First-principles data

| crystal | symmetry | theory | N(E) within ~0.2 eV of EF [states/eV per atom] |
|---|---|---|---|
| Tl2Se | P-3m1 | LDA (VWN) | 0.070 |